Relaxed structures from a DFT study of the reaction N-AlEt2* + NH3 + NH3 → N-AlEt(NH2)* + C2H6 + NH3 (co-reactant's ligand exchange; following N-H* + AlEt3 → N-AlEt2* + C2H6; the grafted Al is bonded to one N and two NH2 of the surface) on β-Si3N4(0001) with 6.0 NH2 and 6.0 NH per nm²

They can include metastable forms, forms that only their symmetry keeps from distorting, and reference structures, such as a clean host or a free molecule. Many lattices were held, and may come from another functional. Learned potentials proposed many of the starting structures, and made any amorphous part.

A slab (1 Al, 4 C, 60 H, 71 N and 45 Si atoms), relaxed in r2SCAN+rVV10 with the first 60 atoms held:
181
Lattice="13.1581 0 0 -6.5791 11.3953 0 0 0 27.5" pbc="T T F"
H 10.907 0.976 6
H 6.859 1.361 6
H 1.971 1.461 6
H 4.328 4.775 6
H 0.28 5.159 6
H 8.55 5.26 6
H -2.251 8.573 6
H 6.859 8.958 6
H 1.971 9.058 6
H 4.546 1.866 6.36
H -0.657 2.727 6.36
H 9.268 3.005 6.359
H -2.033 5.664 6.36
H 5.922 6.525 6.36
H 2.69 6.803 6.359
H 4.546 9.463 6.36
H -0.657 10.323 6.36
H -3.89 10.602 6.359
N 8.772 0 7.197
Si 10.487 0.212 7.197
Si 7.731 1.378 7.197
Si 1.52 2.207 7.197
N -0.203 2.392 7.197
N 4.609 2.426 7.197
N 8.752 2.779 7.197
N 2.193 3.798 7.197
Si 3.908 4.011 7.197
Si 1.152 5.177 7.197
Si 8.099 6.006 7.197
N -1.97 6.225 7.197
N 6.376 6.19 7.197
N 2.173 6.577 7.197
N -4.386 7.597 7.197
Si -2.672 7.809 7.197
Si 7.731 8.975 7.197
Si 1.52 9.804 7.197
N -0.203 9.989 7.197
N 4.609 10.023 7.197
N -4.406 10.375 7.197
N 4.386 0 8.649
N 10.985 1.02 8.649
N 1.97 1.372 8.649
N 6.782 1.406 8.649
Si 5.059 1.591 8.649
Si -1.152 2.42 8.649
Si 9.251 3.586 8.649
N -2.193 3.798 8.649
N 4.406 4.818 8.649
N 0.203 5.205 8.649
N 8.549 5.171 8.649
Si -1.52 5.39 8.649
Si 5.427 6.218 8.649
Si 2.672 7.384 8.649
N 4.386 7.597 8.649
N -2.173 8.617 8.649
N 1.97 8.969 8.649
N 6.782 9.003 8.649
Si 5.059 9.188 8.649
Si -1.152 10.017 8.649
Si -3.908 11.183 8.649
Si 10.489 0.2 10.096
Si 7.733 1.386 10.108
Si 1.506 2.207 10.101
N -0.218 2.393 10.092
N 4.618 2.413 10.094
N 8.761 2.788 10.097
N 2.193 3.798 10.131
Si 3.915 3.997 10.101
Si 1.161 5.189 10.1
Si 8.087 6.009 10.102
N -1.962 6.215 10.093
N 6.361 6.191 10.095
N 2.184 6.59 10.094
N -4.386 7.6 10.132
Si -2.664 7.8 10.102
Si 7.736 8.989 10.103
Si 1.503 9.805 10.1
N -0.221 9.986 10.095
N 4.619 10.011 10.098
N -4.401 10.39 10.095
N 2.191 11.392 10.122
N 10.983 1.009 11.543
Si 9.252 3.604 11.548
N 4.382 0.001 11.646
N 1.947 1.375 11.556
N 6.796 1.408 11.561
Si 5.082 1.586 11.555
Si -1.164 2.409 11.551
N -2.187 3.805 11.64
N 4.408 4.804 11.554
N 0.218 5.224 11.554
N 8.542 5.183 11.557
Si -1.501 5.388 11.55
Si 5.411 6.211 11.553
Si 2.667 7.401 11.555
N -2.164 8.597 11.558
N 1.948 8.971 11.555
N 6.795 9.017 11.56
Si 5.075 9.193 11.565
Si -1.165 10.009 11.558
Si -3.915 11.199 11.557
N 4.385 7.604 11.654
N -0.156 2.428 12.93
N 4.549 2.451 12.93
N 8.751 2.728 12.918
N -2.015 6.25 12.936
N 6.417 6.213 12.935
N 2.18 6.521 12.939
N -0.164 10.03 12.943
N -4.405 10.319 12.94
Si 10.458 0.235 13.004
Si 1.536 2.21 13.017
Si 3.895 4.026 13.016
Si 1.145 5.162 13.015
Si 8.108 6.011 13.013
Si -2.678 7.824 13.022
Si 7.725 8.957 13.022
Si 1.532 9.816 13.009
N 4.569 10.066 12.953
N 8.763 0.006 13.147
Si 7.709 1.375 13.058
N 2.191 3.8 13.182
N -4.382 7.592 13.184
H 4.126 1.818 13.611
H -0.488 3.102 13.62
H -2.377 5.607 13.637
H 2.946 6.46 13.613
H 6.081 6.892 13.621
H 4.134 9.437 13.631
H -3.639 10.267 13.614
H -0.492 10.725 13.617
H 9.073 3.163 13.774
N 2.097 1.377 14.419
H 6.046 2.09 14.378
N 4.333 4.927 14.425
N 0.142 5.1 14.429
N -2.243 8.724 14.42
N 6.725 8.871 14.428
N 2.084 8.969 14.417
N 10.978 1.002 14.483
N 6.797 1.409 14.485
H 10.717 1.984 14.518
N 8.596 5.164 14.461
H 1.79 8 14.466
H 1.816 0.417 14.56
H 11.992 0.993 14.558
H 5.313 5.137 14.557
H -0.488 5.881 14.565
H -1.278 8.986 14.564
H 6.036 9.597 14.568
H 7.967 4.43 14.771
H 8.736 5.808 15.231
H 2.096 1.905 15.281
H 3.916 4.583 15.281
H 0.667 4.911 15.274
H -2.718 8.511 15.285
H 7.211 8.644 15.285
H 1.828 9.45 15.271
H 9.639 0.535 15.793
H -2.388 11.319 15.86
Al 7.07 1.024 16.26
H -0.33 9.948 16.429
N 8.952 0.436 16.57
H 2.405 10.852 16.845
C -2.064 11.152 16.894
H 6.061 3.291 16.955
C -0.555 10.883 16.97
H 7.774 3.298 17.244
H -2.682 10.336 17.296
H 9.356 0.958 17.367
C 6.873 2.672 17.367
H 4.245 0.66 17.457
H -0.274 10.677 18.016
H 10.989 2.495 18.649
N 10.095 2.063 18.856
C 6.608 2.426 18.858
H 9.412 2.809 18.937
H 5.645 1.926 19.005
H 7.356 1.759 19.305
H 6.586 3.34 19.467
H 10.177 1.646 19.777

A slab (1 Al, 4 C, 60 H, 71 N and 45 Si atoms), relaxed in r2SCAN+rVV10 with the first 60 atoms held:
181
Lattice="13.1581 0 0 -6.5791 11.3953 0 0 0 27.5" pbc="T T F"
H 10.907 0.976 6
H 6.859 1.361 6
H 1.971 1.461 6
H 4.328 4.775 6
H 0.28 5.159 6
H 8.55 5.26 6
H -2.251 8.573 6
H 6.859 8.958 6
H 1.971 9.058 6
H 4.546 1.866 6.36
H -0.657 2.727 6.36
H 9.268 3.005 6.359
H -2.033 5.664 6.36
H 5.922 6.525 6.36
H 2.69 6.803 6.359
H 4.546 9.463 6.36
H -0.657 10.323 6.36
H -3.89 10.602 6.359
N 8.772 0 7.197
Si 10.487 0.212 7.197
Si 7.731 1.378 7.197
Si 1.52 2.207 7.197
N -0.203 2.392 7.197
N 4.609 2.426 7.197
N 8.752 2.779 7.197
N 2.193 3.798 7.197
Si 3.908 4.011 7.197
Si 1.152 5.177 7.197
Si 8.099 6.006 7.197
N -1.97 6.225 7.197
N 6.376 6.19 7.197
N 2.173 6.577 7.197
N -4.386 7.597 7.197
Si -2.672 7.809 7.197
Si 7.731 8.975 7.197
Si 1.52 9.804 7.197
N -0.203 9.989 7.197
N 4.609 10.023 7.197
N -4.406 10.375 7.197
N 4.386 0 8.649
N 10.985 1.02 8.649
N 1.97 1.372 8.649
N 6.782 1.406 8.649
Si 5.059 1.591 8.649
Si -1.152 2.42 8.649
Si 9.251 3.586 8.649
N -2.193 3.798 8.649
N 4.406 4.818 8.649
N 0.203 5.205 8.649
N 8.549 5.171 8.649
Si -1.52 5.39 8.649
Si 5.427 6.218 8.649
Si 2.672 7.384 8.649
N 4.386 7.597 8.649
N -2.173 8.617 8.649
N 1.97 8.969 8.649
N 6.782 9.003 8.649
Si 5.059 9.188 8.649
Si -1.152 10.017 8.649
Si -3.908 11.183 8.649
Si 10.491 0.195 10.096
Si 7.738 1.383 10.096
Si 1.503 2.209 10.1
N -0.222 2.401 10.089
N 4.616 2.411 10.097
N 8.746 2.794 10.098
N 2.192 3.799 10.133
Si 3.914 3.999 10.102
Si 1.157 5.189 10.101
Si 8.087 6.006 10.104
N -1.961 6.215 10.096
N 6.361 6.188 10.095
N 2.188 6.582 10.09
N -4.38 7.596 10.129
Si -2.661 7.804 10.103
Si 7.742 8.985 10.1
Si 1.503 9.803 10.095
N -0.22 9.992 10.107
N 4.626 10.011 10.094
N -4.394 10.388 10.097
N 2.193 11.393 10.119
N 10.979 1.011 11.54
N 6.788 1.394 11.549
Si -1.193 2.423 11.532
Si 2.678 7.4 11.544
N 1.969 8.968 11.528
N 1.945 1.377 11.557
Si 5.072 1.574 11.551
Si 9.213 3.596 11.571
N 10.932 3.806 11.645
N 4.422 4.792 11.562
N 0.207 5.218 11.555
N 8.519 5.177 11.567
Si -1.514 5.384 11.557
Si 5.422 6.207 11.559
N 4.396 7.598 11.647
N -2.163 8.61 11.56
N 6.81 9.014 11.553
Si 5.09 9.187 11.556
Si -1.121 10.003 11.611
Si -3.906 11.201 11.554
N -2.189 11.387 11.659
N 4.562 2.429 12.946
N -0.196 2.457 12.899
N 6.42 6.225 12.949
N 2.191 6.499 12.915
N 4.609 10.061 12.937
N -4.409 10.335 12.939
Si 10.493 0.222 13.002
Si 7.725 1.3 12.997
Si 1.482 2.219 13.002
N 8.704 2.711 12.959
Si 3.894 4.006 13.012
Si 1.146 5.151 13.011
Si 8.115 6.016 13.031
N -2.014 6.249 12.951
Si -2.684 7.818 12.991
Si 7.725 8.97 13.027
Si 1.528 9.78 12.998
N -0.162 9.989 13.017
N 2.215 11.366 13.144
N 2.193 3.785 13.173
N -4.378 7.611 13.167
H 4.11 1.787 13.596
H 9.474 2.656 13.629
H -0.535 3.114 13.601
H -2.486 5.623 13.61
H 2.943 6.46 13.603
H 6.083 6.916 13.621
H 4.124 9.43 13.585
H -3.808 10.527 13.734
N 2.269 8.935 14.321
N 6.728 1.124 14.445
N 10.901 1.141 14.411
N 1.876 1.399 14.448
N 4.371 4.875 14.443
N 0.155 5.076 14.422
N 8.691 5.222 14.449
N 6.759 8.888 14.436
H 6.009 1.838 14.531
H 5.372 5.04 14.499
H -0.575 5.763 14.539
H 1.936 7.991 14.464
N -2.082 8.618 14.479
H 1.477 0.492 14.635
H 11.878 1.362 14.554
H 8.388 4.269 14.6
H 6.076 9.602 14.635
Al -0.895 10.413 14.72
H -1.329 8.025 14.83
H 3.867 0.929 15.247
H -2.812 8.579 15.19
H 2.18 9.452 15.186
H 10.475 0.801 15.264
H 7.319 1.168 15.273
H 1.908 1.965 15.284
H 4.054 4.394 15.28
H 0.636 4.875 15.288
H 8.562 5.797 15.28
H 7.159 8.439 15.251
C 4.315 0.07 15.741
H 4.392 6.671 15.793
H -4.111 10.261 15.818
H 4.458 8.269 15.98
H 0.54 8.689 16.185
C 0.08 9.676 16.333
H 4.991 0.503 16.499
N 4.613 7.396 16.478
C -3.367 10.711 16.49
H 1.923 10.887 16.451
H 6.715 7.225 17.005
N 7.741 7.208 17.037
H -0.754 9.482 17.028
H -2.958 9.888 17.092
C 1.063 10.592 17.072
H 3.889 7.35 17.189
H -3.934 11.347 17.185
H 7.154 0.133 17.372
H 8.035 8.051 17.523
H 8.002 6.435 17.641
H 1.479 10.154 17.989

A slab (1 Al, 2 C, 51 H, 70 N and 45 Si atoms), relaxed in r2SCAN+rVV10 with the first 60 atoms held:
169
Lattice="13.1581 0 0 -6.5791 11.3953 0 0 0 27.5" pbc="T T F"
H 10.907 0.976 6
H 6.859 1.361 6
H 1.971 1.461 6
H 4.328 4.775 6
H 0.28 5.159 6
H 8.55 5.26 6
H -2.251 8.573 6
H 6.859 8.958 6
H 1.971 9.058 6
H 4.546 1.866 6.36
H -0.657 2.727 6.36
H 9.268 3.005 6.359
H -2.033 5.664 6.36
H 5.922 6.525 6.36
H 2.69 6.803 6.359
H 4.546 9.463 6.36
H -0.657 10.323 6.36
H -3.89 10.602 6.359
N 8.772 0 7.197
Si 10.487 0.212 7.197
Si 7.731 1.378 7.197
Si 1.52 2.207 7.197
N -0.203 2.392 7.197
N 4.609 2.426 7.197
N 8.752 2.779 7.197
N 2.193 3.798 7.197
Si 3.908 4.011 7.197
Si 1.152 5.177 7.197
Si 8.099 6.006 7.197
N -1.97 6.225 7.197
N 6.376 6.19 7.197
N 2.173 6.577 7.197
N -4.386 7.597 7.197
Si -2.672 7.809 7.197
Si 7.731 8.975 7.197
Si 1.52 9.804 7.197
N -0.203 9.989 7.197
N 4.609 10.023 7.197
N -4.406 10.375 7.197
N 4.386 0 8.649
N 10.985 1.02 8.649
N 1.97 1.372 8.649
N 6.782 1.406 8.649
Si 5.059 1.591 8.649
Si -1.152 2.42 8.649
Si 9.251 3.586 8.649
N -2.193 3.798 8.649
N 4.406 4.818 8.649
N 0.203 5.205 8.649
N 8.549 5.171 8.649
Si -1.52 5.39 8.649
Si 5.427 6.218 8.649
Si 2.672 7.384 8.649
N 4.386 7.597 8.649
N -2.173 8.617 8.649
N 1.97 8.969 8.649
N 6.782 9.003 8.649
Si 5.059 9.188 8.649
Si -1.152 10.017 8.649
Si -3.908 11.183 8.649
Si 10.495 0.195 10.098
Si 7.74 1.383 10.091
Si 1.505 2.209 10.107
N -0.223 2.4 10.091
N 4.615 2.413 10.094
N 8.748 2.795 10.099
N 2.193 3.799 10.125
Si 3.913 4 10.103
Si 1.157 5.187 10.1
Si 8.085 6.006 10.104
N -1.962 6.215 10.097
N 6.361 6.187 10.097
N 2.187 6.582 10.088
N -4.381 7.596 10.138
Si -2.66 7.804 10.102
Si 7.741 8.985 10.102
Si 1.506 9.801 10.095
N -0.217 9.993 10.1
N 4.628 10.009 10.097
N -4.398 10.387 10.096
N 2.195 11.392 10.121
N 10.981 1.009 11.545
N 6.787 1.395 11.54
Si 5.067 1.577 11.545
Si -1.188 2.423 11.537
Si 2.673 7.392 11.547
N 1.969 8.965 11.53
N 1.944 1.382 11.564
Si 9.219 3.598 11.57
N 4.427 4.782 11.565
N 0.208 5.213 11.552
N 8.523 5.18 11.569
Si -1.509 5.389 11.56
Si 5.421 6.198 11.564
N 4.393 7.589 11.649
N -2.159 8.614 11.555
N 6.808 9.004 11.561
Si 5.087 9.178 11.558
Si -1.126 10.014 11.593
Si -3.912 11.207 11.552
N -2.191 11.392 11.639
N 10.935 3.809 11.651
N -0.206 2.446 12.913
N 6.428 6.227 12.95
N 2.177 6.498 12.918
N 4.601 10.049 12.943
N -4.393 10.322 12.928
Si 10.498 0.217 13.007
Si 7.734 1.292 12.973
Si 1.471 2.207 13.037
N 4.568 2.423 12.952
N 8.709 2.703 12.956
Si 3.89 4 13.02
Si 1.148 5.138 13.011
Si 8.121 6.02 13.03
N -2.002 6.269 12.952
Si -2.675 7.839 12.995
Si 7.731 8.975 13.03
Si 1.527 9.776 12.995
N -0.157 10.023 12.992
N 2.194 3.773 13.148
N 2.218 11.361 13.148
N -4.37 7.613 13.207
H 4.204 1.755 13.634
H 9.49 2.626 13.614
H -0.54 3.119 13.603
H -2.447 5.637 13.621
H 2.936 6.449 13.6
H 6.078 6.906 13.627
H 4.114 9.42 13.59
H -3.861 10.61 13.744
N 2.224 8.933 14.337
N 6.712 1.142 14.422
N 10.891 1.138 14.418
N 4.324 4.9 14.427
N 0.166 5.045 14.421
N 8.703 5.182 14.425
N 6.746 8.912 14.442
N 1.659 1.416 14.542
H 6.035 1.904 14.456
H 8.412 4.22 14.54
H 1.913 7.981 14.48
N -2.059 8.68 14.461
H 1.075 0.585 14.586
H 11.856 1.404 14.563
H 5.3 5.12 14.572
H -0.526 5.748 14.622
H 6.027 9.612 14.565
Al -0.871 10.567 14.645
H 2.598 1.116 14.815
H -1.247 8.145 14.774
N 4.192 0.121 15.193
H 7.31 1.213 15.244
H 0.597 4.658 15.249
H -2.749 8.581 15.204
H 2.177 9.45 15.204
H 10.475 0.787 15.272
H 3.868 4.606 15.28
H 8.634 5.697 15.293
H 7.203 8.664 15.308
H 4.459 0.882 15.816
H -3.004 10.944 15.766
H 0.431 8.914 16.249
C -0.005 9.919 16.34
H 1.878 11.056 16.436
H -0.862 9.782 17.02
C 0.996 10.834 17.055
H 7.121 0.408 17.301
H 1.375 10.425 18

A slab (1 Al, 2 C, 51 H, 70 N and 45 Si atoms), relaxed in r2SCAN+rVV10 with the first 60 atoms held:
169
Lattice="13.1581 0 0 -6.5791 11.3953 0 0 0 27.5" pbc="T T F"
H 10.907 0.976 6
H 6.859 1.361 6
H 1.971 1.461 6
H 4.328 4.775 6
H 0.28 5.159 6
H 8.55 5.26 6
H -2.251 8.573 6
H 6.859 8.958 6
H 1.971 9.058 6
H 4.546 1.866 6.36
H -0.657 2.727 6.36
H 9.268 3.005 6.359
H -2.033 5.664 6.36
H 5.922 6.525 6.36
H 2.69 6.803 6.359
H 4.546 9.463 6.36
H -0.657 10.323 6.36
H -3.89 10.602 6.359
N 8.772 0 7.197
Si 10.487 0.212 7.197
Si 7.731 1.378 7.197
Si 1.52 2.207 7.197
N -0.203 2.392 7.197
N 4.609 2.426 7.197
N 8.752 2.779 7.197
N 2.193 3.798 7.197
Si 3.908 4.011 7.197
Si 1.152 5.177 7.197
Si 8.099 6.006 7.197
N -1.97 6.225 7.197
N 6.376 6.19 7.197
N 2.173 6.577 7.197
N -4.386 7.597 7.197
Si -2.672 7.809 7.197
Si 7.731 8.975 7.197
Si 1.52 9.804 7.197
N -0.203 9.989 7.197
N 4.609 10.023 7.197
N -4.406 10.375 7.197
N 4.386 0 8.649
N 10.985 1.02 8.649
N 1.97 1.372 8.649
N 6.782 1.406 8.649
Si 5.059 1.591 8.649
Si -1.152 2.42 8.649
Si 9.251 3.586 8.649
N -2.193 3.798 8.649
N 4.406 4.818 8.649
N 0.203 5.205 8.649
N 8.549 5.171 8.649
Si -1.52 5.39 8.649
Si 5.427 6.218 8.649
Si 2.672 7.384 8.649
N 4.386 7.597 8.649
N -2.173 8.617 8.649
N 1.97 8.969 8.649
N 6.782 9.003 8.649
Si 5.059 9.188 8.649
Si -1.152 10.017 8.649
Si -3.908 11.183 8.649
Si 10.494 0.195 10.098
Si 7.74 1.383 10.091
Si 1.505 2.209 10.107
N -0.223 2.4 10.091
N 4.615 2.414 10.093
N 8.748 2.795 10.099
N 2.193 3.799 10.126
Si 3.913 4 10.103
Si 1.157 5.187 10.1
Si 8.086 6.007 10.104
N -1.962 6.215 10.097
N 6.361 6.187 10.097
N 2.187 6.581 10.088
N -4.381 7.596 10.14
Si -2.66 7.804 10.103
Si 7.74 8.985 10.102
Si 1.505 9.801 10.095
N -0.217 9.993 10.101
N 4.628 10.009 10.097
N -4.398 10.387 10.096
N 2.195 11.392 10.121
N 10.981 1.008 11.545
N 6.787 1.397 11.541
Si 5.067 1.577 11.544
Si -1.189 2.423 11.536
Si 2.674 7.391 11.547
N 1.967 8.964 11.53
N 1.943 1.381 11.564
Si 9.219 3.598 11.569
N 10.935 3.809 11.65
N 4.428 4.781 11.565
N 0.208 5.213 11.551
N 8.522 5.18 11.569
Si -1.509 5.389 11.559
Si 5.422 6.197 11.564
N 4.393 7.589 11.648
N -2.158 8.613 11.556
N 6.808 9.005 11.562
Si 5.087 9.177 11.558
Si -1.126 10.014 11.594
Si -3.912 11.206 11.551
N -2.191 11.392 11.636
N -0.207 2.447 12.913
N 6.429 6.229 12.95
N 2.181 6.495 12.916
N 4.597 10.047 12.942
N -4.391 10.321 12.928
Si 10.496 0.217 13.007
Si 7.734 1.294 12.974
Si 1.47 2.206 13.037
N 4.566 2.421 12.951
N 8.711 2.704 12.956
Si 3.89 3.999 13.02
Si 1.148 5.137 13.01
Si 8.122 6.021 13.03
N -2.003 6.268 12.952
Si -2.674 7.838 12.997
Si 7.732 8.976 13.031
Si 1.527 9.776 12.997
N -0.158 10.026 12.993
N 2.193 3.772 13.149
N 2.216 11.362 13.15
N -4.369 7.614 13.208
H 4.197 1.751 13.629
H 9.492 2.626 13.613
H -0.541 3.121 13.602
H -2.449 5.636 13.62
H 2.94 6.442 13.597
H 6.08 6.908 13.627
H 4.108 9.419 13.589
H -3.855 10.609 13.742
N 2.216 8.927 14.335
N 10.893 1.136 14.418
N 6.706 1.156 14.421
H 6.029 1.919 14.443
N 4.326 4.899 14.425
N 0.166 5.046 14.421
N 8.703 5.182 14.425
N 6.744 8.915 14.441
N 1.653 1.413 14.542
H 8.412 4.22 14.538
H 1.919 7.968 14.459
N -2.053 8.674 14.465
H 1.069 0.583 14.581
H 11.858 1.404 14.557
H 5.301 5.123 14.567
H -0.53 5.746 14.62
H 6.022 9.612 14.553
Al -0.868 10.569 14.645
H 2.591 1.109 14.811
H -1.238 8.14 14.769
N 4.184 0.106 15.176
H 7.296 1.23 15.248
H 0.594 4.657 15.249
H -2.74 8.568 15.21
H 2.152 9.427 15.211
H 10.487 0.774 15.272
H 3.872 4.608 15.281
H 8.629 5.697 15.293
H 7.204 8.687 15.311
H 4.436 0.876 15.791
H -3.011 10.931 15.752
H 0.356 8.912 16.277
C 0.078 9.975 16.325
H 1.039 10.501 16.455
H -1.706 9.66 17.558
C -0.748 10.193 17.601
H -0.995 11.25 17.752
H -0.237 9.849 18.508

A slab (1 Al, 2 C, 51 H, 70 N and 45 Si atoms), relaxed in r2SCAN+rVV10 with the first 60 atoms held:
169
Lattice="13.1581 0 0 -6.5791 11.3953 0 0 0 27.5" pbc="T T F"
H 10.907 0.976 6
H 6.859 1.361 6
H 1.971 1.461 6
H 4.328 4.775 6
H 0.28 5.159 6
H 8.55 5.26 6
H -2.251 8.573 6
H 6.859 8.958 6
H 1.971 9.058 6
H 4.546 1.866 6.36
H -0.657 2.727 6.36
H 9.268 3.005 6.359
H -2.033 5.664 6.36
H 5.922 6.525 6.36
H 2.69 6.803 6.359
H 4.546 9.463 6.36
H -0.657 10.323 6.36
H -3.89 10.602 6.359
N 8.772 0 7.197
Si 10.487 0.212 7.197
Si 7.731 1.378 7.197
Si 1.52 2.207 7.197
N -0.203 2.392 7.197
N 4.609 2.426 7.197
N 8.752 2.779 7.197
N 2.193 3.798 7.197
Si 3.908 4.011 7.197
Si 1.152 5.177 7.197
Si 8.099 6.006 7.197
N -1.97 6.225 7.197
N 6.376 6.19 7.197
N 2.173 6.577 7.197
N -4.386 7.597 7.197
Si -2.672 7.809 7.197
Si 7.731 8.975 7.197
Si 1.52 9.804 7.197
N -0.203 9.989 7.197
N 4.609 10.023 7.197
N -4.406 10.375 7.197
N 4.386 0 8.649
N 10.985 1.02 8.649
N 1.97 1.372 8.649
N 6.782 1.406 8.649
Si 5.059 1.591 8.649
Si -1.152 2.42 8.649
Si 9.251 3.586 8.649
N -2.193 3.798 8.649
N 4.406 4.818 8.649
N 0.203 5.205 8.649
N 8.549 5.171 8.649
Si -1.52 5.39 8.649
Si 5.427 6.218 8.649
Si 2.672 7.384 8.649
N 4.386 7.597 8.649
N -2.173 8.617 8.649
N 1.97 8.969 8.649
N 6.782 9.003 8.649
Si 5.059 9.188 8.649
Si -1.152 10.017 8.649
Si -3.908 11.183 8.649
N 8.773 -0.001 10.12
Si 10.493 0.194 10.097
Si 7.737 1.384 10.094
Si 1.505 2.208 10.103
N -0.221 2.396 10.09
N 4.613 2.413 10.094
N 8.745 2.795 10.097
N 2.192 3.798 10.132
Si 3.914 4.001 10.102
Si 1.158 5.189 10.1
Si 8.087 6.008 10.103
N -1.966 6.214 10.093
N 6.363 6.191 10.093
N 2.187 6.583 10.089
N -4.381 7.598 10.137
Si -2.661 7.805 10.105
Si 7.741 8.988 10.104
Si 1.504 9.804 10.095
N -0.219 9.992 10.101
N 4.629 10.011 10.095
N -4.396 10.391 10.103
N 10.983 1.004 11.545
N 6.784 1.398 11.542
Si 5.068 1.58 11.548
Si -1.19 2.417 11.534
N 0.204 5.217 11.549
Si -1.517 5.375 11.546
Si 2.677 7.402 11.544
N 1.973 8.972 11.528
N 1.948 1.38 11.566
Si 9.212 3.594 11.57
N 10.932 3.797 11.641
N 4.423 4.8 11.555
N 8.522 5.179 11.566
Si 5.425 6.21 11.558
N 4.396 7.598 11.644
N -2.159 8.606 11.565
N 6.81 9.014 11.564
Si 5.089 9.186 11.559
Si -1.124 10.008 11.599
Si -3.909 11.197 11.57
N -2.19 11.392 11.656
N -0.193 2.457 12.905
N 4.566 2.451 12.938
N -2.019 6.23 12.939
N 6.429 6.236 12.944
N 2.179 6.516 12.917
N 4.596 10.052 12.944
Si 10.49 0.218 13.007
Si 7.717 1.296 12.989
Si 1.489 2.237 12.999
N 8.701 2.705 12.957
Si 3.895 4.028 13.013
Si 1.142 5.165 13.005
Si 8.121 6.025 13.026
Si -2.662 7.809 13.005
Si 7.737 8.98 13.034
Si 1.526 9.781 12.997
N -0.155 10.013 12.989
N -4.398 10.34 12.962
N 2.212 11.368 13.15
N 2.191 3.804 13.16
N -4.364 7.616 13.197
H 4.135 1.823 13.612
H 9.478 2.636 13.62
H -0.534 3.121 13.6
H -2.489 5.6 13.594
H 2.938 6.465 13.6
H 6.089 6.925 13.617
H 4.111 9.421 13.592
H -3.78 10.503 13.775
N 2.222 8.943 14.343
N 6.691 1.121 14.421
N 10.9 1.143 14.411
N 4.333 4.93 14.419
N 0.15 5.08 14.418
N 8.697 5.185 14.422
N 6.736 8.887 14.436
H 11.877 1.366 14.546
N 1.892 1.463 14.482
H 5.983 1.847 14.497
H 8.389 4.23 14.547
H 5.313 5.15 14.54
H -0.59 5.758 14.517
H 1.902 7.996 14.492
N -1.993 8.553 14.48
H 6.028 9.599 14.553
H 1.514 0.54 14.652
Al -0.903 10.467 14.652
H -1.291 7.917 14.854
H 3.584 0.64 14.951
H -2.711 8.668 15.189
H 2.166 9.467 15.206
N -2.506 11.184 15.194
H 10.483 0.797 15.267
H 7.268 1.157 15.259
H 1.756 2.061 15.288
H 3.917 4.6 15.28
H 0.647 4.933 15.287
H 8.642 5.711 15.285
H 7.221 8.688 15.301
H -2.642 11.059 16.192
H 0.432 8.889 16.284
C -0.021 9.887 16.365
H 1.84 11.06 16.44
H -0.873 9.738 17.05
C 0.964 10.83 17.065
H 7.07 0.398 17.297
H 1.353 10.441 18.014
